| Crystal | Symmetry | Case | Functional | γ_surf [J/m^2] |
|---|---|---|---|---|
| N4SiSnZn2(1 1 0) surface | Pmn21 | 8.4 Å thick film | PBEsol | 1.6 |